First-principles data

trigonal HfTiVS6 [P3m1] / rev-vdW-DF2 / volume: 19.3 Å³/atom
orthorhombic ordered SnSe0.75Te0.25 [Cmmm], +2.4% isotropic strain within the (010) plane / PET-OMat-S (machine-learned potential) / volume: 30.3 Å³/atom
NiCu4Al2 [R-3m] / PBEsol / volume: 12.1 Å³/atom
tetragonal Mo4IrCoSi2 [P-4m2] / PBEsol / volume: 13.7 Å³/atom
monoclinic ZnSbSe2I [C2/m] / SevenNet-0 (machine-learned potential) (remark: doubtful: it relaxed to a cell whose proportions differ from the given one's by over 8%) / volume: 29.4 Å³/atom
trigonal ordered Cd0.5Zn0.5Se [P3m1] / LDA / volume: 24.2 Å³/atom
tetragonal CaPdAgSn2 [I-4m2] / r2SCAN / volume: 23.7 Å³/atom
rhombohedral SrIn [R-3m], R-3m starting geometry / MS1 / volume: 37.6 Å³/atom
hexagonal CrWPt6 [P-6m2] / r2SCAN-L / volume: 15.4 Å³/atom
monoclinic Ti2NbMoC3 [Cm] / PBEsol / volume: 11.4 Å³/atom
monoclinic CuCo5 [C2/m] / LDA / volume: 10.1 Å³/atom
tetragonal LiSbO2 [P4/nmm] / HSE06 / volume: 13.5 Å³/atom